Q: What does r²SCAN give for a Ga atom (bonded to 4 O; 2.71 Å from the defect) at an O vacancy holding two H (charge 0; as two H on metals; the missing O was bonded to 1 In, 1 Ga and 1 Zn; nearest metals Zn at 2.6 Å, In at 2.6 Å, Ga at 2.7 Å, Zn at 2.9 Å and Zn at 3.2 Å) in low-density amorphous InGaZnO4 (5.53 g/cm³) (remark: not checked against measurements; a learned potential made the glass; with the core hole its sign may differ)?
A: The ΔEB(Ga 1s, initial state) with respect to the pristine-film Ga average is 0.41 eV and the initial-state chemical shift of the Ga 1s XPS binding energy from the same atom's defect-free value is 0.37 eV.